Simulation summary

HSE06 hybrid DFT run on α-Si3N4 (space group #159), Fe interstitial, chemical potentials referenced to the elemental phases (remark: a lower state may be missing; a hybrid suits this metal reservoir poorly; not checked against measurements) finished: defect formation energy at mid-gap = 2.48 eV, energetically most favorable charge state, Fermi level halfway between VBM and CBM = 1 e, formation energy (charge +2, Fermi level at VBM) = -2.55 eV, formation energy (charge +1, Fermi level at VBM) = -0.58 eV, formation energy (charge -1, Fermi level at VBM) = 9.30 eV, formation energy (charge -3, Fermi level at VBM) = 19.41 eV
r2SCAN-D4//ωB97X-D3(BJ) run on dipolar dissociation (DD) channel e⁻ + Cu(NH2)2 → [NH2]⁻ + [Cu(NH2)]⁺ + e⁻ (gas phase) (remark: not checked against measurements; the double hybrid and the other functionals disagree) finished: thermodynamic energy threshold E_thr at 0 K = 10.50 eV
r2SCAN meta-GGA run on α-Al2O3 (space group R-3c), Ge on Al's site next to interstitial H, charge 0 (remark: such values missed their lab check, which had only other elements) finished: initial-state Al 2p core-level binding energy shift relative to the pristine crystal, averaged over 3 atoms at 2.9 Å from the defect center (lower value of 2 inequivalent site types at that distance) = -0.03 eV, initial-state Al 2p core-level binding energy shift relative to the pristine crystal for an atom 2.9 Å from the defect center (higher value of 2 inequivalent site types at that distance) = 0.12 eV, defect-induced change in the 2p binding energy of one aluminum atom 3.5 Å from the center of the defect (initial-state model, relative to the perfect crystal) = 0.14 eV
r2SCAN with half a core hole run on amorphous mixed oxide of indium, gallium and zinc in the atomic proportions 4:2:3, O atom (of those within 4 Å) whose 1s level changes most at an O vacancy (charge 0) (remark: such values missed their lab check; a learned potential made the glass; some sites may ionize in a larger cell; some sites include a lasting rearrangement of the glass) finished: center of gravity of the O K-edge absorption spectrum between 528 and 548 eV (broadened by 1 eV, calibrated against the measured peak of ZnO, highest of 15 sites) = 539.03 eV, site-to-site scatter of the normalized first moment of the O K-edge absorption spectrum (1σ, 15 sites) = 0.31 eV, average defect-induced shift in the oxygen K-edge absorption onset over 15 sites, each referenced to the same atom without the defect = -0.45 eV, defect-induced shift of the O K-edge XAS onset for the same atom (lowest of 15 sites) = -1.08 eV, shift of the O K-edge absorption threshold with respect to the same atom in the absence of the defect, maximum across 15 sites = 0.04 eV, 1σ(ΔE_onset) for O K-edge absorption over 15 sites = 0.30 eV
HSE06+rVV10 on r2SCAN+rVV10 geometries run on one Mo atom on free-standing monolayer 1T-PtS2 with one S vacancy in the upper face (remark: the same calculation in r2SCAN+rVV10 missed its lab check; a lower state that displaces an atom of the sheet isn't counted) finished: −ΔE_ads at the most stable site, relative to the free atom = 3.99 eV, energy at the global minimum site vs. adatom on the pristine sheet = -2.51 eV
ωB97X-D3(BJ) run on gaseous Ru(C4H6)(CO)2, name: (butadiene)dicarbonylruthenium finished: net atomic charge of ruthenium in the Hirshfeld scheme = 0.31 e, Hirshfeld charge on the butadiene ligand = -0.15 e, Hirshfeld charge per carbonyl ligand = -0.08 e
r2SCAN meta-GGA run on tetragonal NbP (space group #109), freestanding NW (wire axis ∥ [100], D = 0.78 nm), 10 atoms/cell, cell formula Nb5P5 finished: bond deficit of the ideal cut normalised to the bulk bond count (r_cut = 3.06 Å) = 27 %, fraction of undercoordinated atoms in the ideal bulk-cut structure = 80 %
ωB97X-D3(BJ) run on gaseous W(PF3)⁻, doublet, anion of: (trifluorophosphine)tungsten (remark: a ground state's spin is unsure) finished: zero-point energy EZP = 0.246 eV, smallest harmonic wavenumber = 121 cm⁻¹, highest ν_harm = 819 cm⁻¹
PBE0-D3(BJ) run on the gas-phase reaction Zr(NMe2)4(C2H4) → Zr(NMe2)4 + C2H4 (remark: not checked against measurements; a ligand is only loosely held) finished: reaction enthalpy for bond cleavage at 298 K = 13.5 kJ/mol, entropy of reaction, ΔS_rxn (T = 298 K, P = 1 bar) = 124 J/(mol K)
rev-vdW-DF2 run on reaction Ni(acac)2(g) + 2 Al(CH3)3(g) → Ni(s) + 2 Al(acac)(CH3)2(g) + C2H2(g) + 2 H2(g), acac: acetylacetonate (remark: this method missed its lab check, putting depositions too far uphill) finished: reaction energy (electronic) = -1.31 eV, thermodynamic driving force as ΔG of reaction at 200 °C, each gas at 1 bar = -2.65 eV, thermodynamic driving force as ΔG of reaction at 300 °C, each gas at 1 bar = -2.85 eV, thermodynamic driving force as ΔG of reaction at 400 °C, each gas at 1 bar = -3.06 eV
r2SCAN on r2SCAN+rVV10 geometries run on bare amorphous InGaZnO4 substrate, surface Ga atom (bonded to 3 O, and to N of the adsorbate; 1.9 Å below the adsorbate-free surface's top heavy atom) beside reacted Ti(NMe2)4 (split into C6H18N3Ti (on O and Zn) and C2H6N (on Ga)), at a coverage of 0.86/nm² (remark: one small patch, and a learned potential made the glass; other products may be lower) finished: Ga Bader charge (ground state) = 1.80 e, q_Bader(Ga) with the core hole (hole charge included) = 2.18 e
transition-state theory on ωB97M-V//r2SCAN+rVV10 run on a-SiO2 with a surface OH coverage of 4.1 per nm², reaction O-[C4H12NSi]* + AlMe2(OiPr) → O-AlMe(OiPr)* + [C4H12NSi]Me (AlMe2(OiPr) = isopropoxodimethylaluminium) at a full inhibitor layer of bis(dimethylamino)dimethylsilane (bound by SiMe2(NMe2)2 + H* → SiC4H12N* + C2H7N; 2.1 per nm²), surface cell area 1.45 nm², p = 10 Pa (remark: not checked against measurements; one patch of a glass that a learned potential made; the slab has a lower form; with estimated vibrations) finished: log10 of the site-normalized net reaction rate in s⁻¹ at 150 °C, with competing channels neglected = -11.9, log10 of the site-normalized net reaction rate in s⁻¹ at 250 °C, with competing channels neglected = -10.0, log10 of the site-normalized net reaction rate in s⁻¹ at 350 °C, with competing channels neglected = -8.9
RPBE//rev-vdW-DF2 run on the reaction SiCH3* → CH3* + Si* on Co/Si-terminated CoSi(100) precovered with 7.7 O per nm², 1.17 nm² cell (remark: the surface itself rearranges; the layer rearranges into a lower form than its reference; the layer has a lower arrangement that the search missed; counts from the reactant's rearranged layer) finished: forward activation barrier from the adsorbed reactant = 1.62 eV, reverse reaction barrier with respect to separately adsorbed products = 1.20 eV
rev-vdW-DF2 run on CH2CHCH2/Ru(0001) adsorption system finished: q_Bader(ads) = -0.41 e, adsorption-induced work function change at a coverage of one adsorbate per 1.02 nm² = -0.75 eV, upper end of the adsorbate's harmonic vibrational spectrum = 3063 cm⁻¹
rev-vdW-DF2 run on F atom occupying the N lattice site of a freestanding h-BN single layer finished: ground-state charge for electron chemical potential at midgap = 0.00 e
DLPNO-CCSD(T)/CBS//B3LYP-D4 plus ωB97M-V/SMD solvation run on Si-O bond breaking by HF2⁻(aq) in SiO2 modeled as a Si(OSiH3)2(OH)-OH cluster, extra explicit waters: 3, etchant: 1 M, mechanism: associative (remark: this method missed its lab check; the change with temperature is unreliable) finished: log10 of the Eyring rate constant per bond (s⁻¹) at 80 °C and 1 M etchant = 2.7
optB88-vdW//rev-vdW-DF2 run on incoming H atom adsorbed on Rh(111) with 23.5 B per nm² already on the surface, supercell area of 1.57 nm² (remark: the same calculation in rev-vdW-DF2 missed its lab check on clean surfaces; the layer has a lower arrangement that the search missed; the search may have missed a lower arrangement of the layer; the clean surface's cell may differ in width) finished: adsorption energy difference from the bare surface (positive if weaker) = -0.18 eV
PBEsol on r2SCAN geometries run on hexagonal Ti5Si3 (space group #193), Zn at the Si position (remark: not checked against measurements) finished: heat of solution of zinc (references: bulk Zn and bulk Si) = 1.98 eV
r2SCAN meta-GGA run on amorphous Ga-Zn oxide (Ga:Zn = 1:1), Zn atom (bonded to 4 O; 3.72 Å from the defect) at an O vacancy holding two H (charge 0; as two H on metals; the missing O was bonded to 2 Ga and 2 Zn; nearest metals Ga at 1.9 Å, Zn at 2.3 Å, Zn at 2.7 Å, Zn at 3.0 Å and Ga at 3.0 Å) (remark: such values missed their lab check; a learned potential made the glass) finished: ⁶⁷Zn quadrupolar coupling constant C_Q = -13.2 MHz, asymmetry parameter η of the electric field gradient tensor = 0.56
r2SCAN meta-GGA run on an O vacancy near the interface of amorphous SiO2 on amorphous InGaZnO4, 2.2 Å into the amorphous InGaZnO4 from interface 1 (remark: one site in one model; shallow levels aren't counted; a lower structure may be missing) finished: charge state stable throughout the band gap of amorphous InGaZnO4 = 2 e
optB88-vdW on rev-vdW-DF2 geometries run on clean Cu(100) single-crystal surface, ordered monolayer of the alkyne C20H38 (R-C≡CH → RCC* + ½ H2, R = octadecyl), surface density 3.94 molecules per nm², 1 in each cell (remark: not checked against measurements; noisy by about 0.05 eV) finished: bare-surface work function Φ0 = 4.82 eV
LAK on r2SCAN geometries run on amorphous In-Zn oxide (In:Zn = 1:3), O atom (bonded to 2 In and 2 Zn at 1.94 to 2.21 Å), defect-free, quenched sample 4 (remark: such values missed their lab check; a learned potential made the glass) finished: electric quadrupole coupling constant C_Q of the O-17 nucleus = -0.87 MHz
DFT (PBEsol) run on C54 TiSi2, axes labelled so that c > b > a (remark: not checked against measurements) finished: (ħω_p,a)² = 27.9 eV², (ħω_p,b)² = 27.5 eV², ħ²ω_p² (Drude, E ∥ c) = 24.2 eV²
r2SCAN meta-GGA run on amorphous Ga-Zn oxide (Ga:Zn = 1:5), O atom (bonded to 3 Zn; 3.86 Å from the defect) at an O vacancy (charge +2; the missing O was bonded to 4 Zn; nearest metals Zn at 1.9 Å, Zn at 2.4 Å, Zn at 2.7 Å, Zn at 2.8 Å and Ga at 3.1 Å) (remark: not checked against measurements; a learned potential made the glass; includes a lasting rearrangement of the glass; without the cell's charged background, about 0.2 eV higher per unit of positive charge; with the core hole its sign may differ) finished: initial-state O 1s binding energy relative to the average for oxygen in the defect-free film = -0.54 eV, O 1s BE shift (initial state only, same atom, defective minus pristine) = 0.17 eV
B2GP-PLYP-D3(BJ)//ωB97X-D3(BJ) run on gaseous VCl3I, name: trichloroiodovanadium (remark: not checked against measurements; the double hybrid and the other functionals disagree) finished: VIE = 7.88 eV
optB86b-vdW on r2SCAN geometries run on hexagonal Zr (space group #194), migration of the Zr vacancy, diffusion of a constituent element finished: diffusion activation energy at the equilibrium vacancy concentration = 2.68 eV
rev-vdW-DF2 run on *SiH2N(CH3)2 → *N(CH3)2 + *SiH2 on the Si-terminated (110) facet of Mo3Si (remark: not checked against measurements) finished: ΔE_rxn (species adsorbed separately) = 0.28 eV
scalar-relativistic Hartree-Fock run on isolated neutral S–Tl atom pair, lowest-lying state found, measured from the free-atom dissociation limit (remark: not checked against measurements; lacks spin-orbit coupling, which matters here) finished: interaction potential at an internuclear distance of 1 Å = 150.2 eV, interaction potential at an internuclear distance of 1.1 Å = 97.56 eV, interaction potential at an internuclear distance of 1.2 Å = 64.41 eV, interaction potential at an internuclear distance of 1.3 Å = 42.69 eV, interaction potential at an internuclear distance of 1.4 Å = 28.03 eV, interaction potential at an internuclear distance of 1.5 Å = 18.01 eV
HSE06 on r2SCAN+rVV10 geometries run on freestanding Hf0.5Zr0.5O2 membrane with (001) faces and 7 cation layers, derived from the monoclinic P21/c polymorph, clean surfaces, Hf and Zr occupying alternate lattice planes (remark: this method missed its lab check; the k-mesh can miss a band edge) finished: ionization energy from the bulk VBM at the surface with the higher vacuum level = 8.44 eV, ionisation energy from the bulk band edge (face with the lower vacuum level) = 8.33 eV
transition-state theory on rev-vdW-DF2//r2SCAN+rVV10 run on clean Si(001)-(2×1) with a subsurface C atom under the reaction site, reaction GeH4(g) → GeH3* + H* (dissociative adsorption) at the two atoms of one dimer (bare Si and bare Si), 2.36 nm² supercell (remark: r2SCAN+rVV10 missed its lab check on barriers; a barrierless path may exist) finished: log10 of the rate constant in s⁻¹ from the adsorbed state at 800 °C = 10.6, log10 of the rate constant in s⁻¹ from the adsorbed state at 1000 °C = 10.8
DFT-LDA run on rock salt Al0.67Sc0.33N with Ca on 2.08% of the cation sites and O on 2.08% of the anion sites, stress-free, one quasi-random Al31Sc16CaN47O cell (remark: not checked against measurements) finished: a = 4.194 Å
r2SCAN+rVV10 run on w-Al0.86Sc0.14N(0001) capacitor (Cu(111) electrodes, shorted, V = 0), thickness 8 cation planes, cation-ordered alloy (zigzag chains of the less abundant cation), fcc-Cu strained in plane to the ferroelectric, atomically sharp interfaces, monodomain (remark: not checked against measurements) finished: out-of-plane polarization at the film center normalized to the bulk value = 99 %